Calculated properties

According to GGA-PBE, orthorhombic C₂TaZr (No. 25) (under biaxial strain of -0.5% in the (010) plane) has a volume per atom of 12.5 Å³/atom.